Calculated properties

Calculations on monoclinic P21/c ZrO2 doped with 37.5% Sn on the cation sites (cell and ions relaxed to zero stress, single Zr20Sn12O64 SQS cell) with r²SCAN+rVV10 (remark: the monoclinic phase is strongly distorted) yield a mean Born effective charge of Sn of 4.44 e, a mean Born effective charge of Zr of 5.29 e and a mean Born effective charge of O of -2.49 e.
With r²SCAN+rVV10//rev-vdW-DF2, we obtain for breakdown of CHCHCH already adsorbed on Al/Rh-terminated RhAl(110) into C2H2* and CH* (remark: not checked against measurements) a reaction energy (each species adsorbed separately) of 0.02 eV.
Calculations on SiHCH3* → CH3* + SiH* on Si-terminated PtSi(011) (lattice parameters b < a < c) with rev-vdW-DF2 (remark: a stray imaginary mode, so a lower structure may lie near) yield a C-Si distance in the transition state (breaking bond) of 2.15 Å, a magnitude of the transition state's imaginary frequency (rigid slab) of 239 cm-1, a net Bader charge on the adsorbate in the transition state of 0.51 e and a zero-point correction to the forward barrier of -0.05 eV.
Calculations on the gas-phase reaction Hf(OtBu)4 + NH3 → Hf(NH2)(OtBu)3 + tBuOH with ωB97M(2)//PBE0-D3(BJ) (remark: not checked against measurements) yield a reaction enthalpy at 298 K of 81.0 kJ/mol.
With r²SCAN on r²SCAN+rVV10 geometries, we obtain for a C atom (bonded to 3 H and Al; one of 2 alike) of intact adsorbed AlMe2Cl on dried amorphous SiO2, with strained, exposed Si and 1.4 free OH per nm² (coverage 0.69 per nm²) (remark: one small patch, and a learned potential made the glass; the surface is metastable, as it has a lower form; at best metastable, as a reacted form is lower) a Bader charge of C (ground state) of -0.70 e, a Bader charge of C (with the core hole, counting its charge) of -1.35 e, an adsorbate's gain of Bader electrons with the core hole (which overstates the charge transfer) of 0.08 and a range of the initial-state C 1s shifts over the like atoms (highest less lowest) of 0.30 eV.
With rev-vdW-DF2, we obtain for Al–Cl bond scission on Al-terminated Al3Ta(110) (*Al(CH3CH(CH2)CH3)Cl2 → *Al(CH3CH(CH2)CH3)Cl + *Cl) a Al-Cl distance in the transition state (breaking bond) of 4.25 Å, a magnitude of the transition state's imaginary frequency (rigid slab) of 25 cm-1, a net Bader charge on the adsorbate in the transition state of -1.16 e and a zero-point correction to the forward barrier of -0.02 eV.
Calculations on the reaction triazole → C2H2N3* + H* (by N-H scission; triazole = 1,2,4-triazole) on bare Ru(0001) slab (surface cell area 1.01 nm²) with r²SCAN+rVV10 yield a Bader charge of the reacting H atom at the transition state of 0.21 e.
Calculations on Hf0.5Zr0.5O2 with the monoclinic P21/c structure, Gd acceptors on 18.8% of the cation sublattice, O-site vacancies (4.69%) providing charge compensation (cell and ions relaxed to zero stress, single Hf13Zr13Gd6O61 SQS cell) with r²SCAN+rVV10 yield an effective coordination number of Gd of 6.6, a mean bond length of Gd of 2.311 Å, an effective coordination number of Hf of 6.6, a mean bond length of Hf of 2.127 Å, an effective coordination number of Zr of 6.2 and a mean bond length of Zr of 2.123 Å.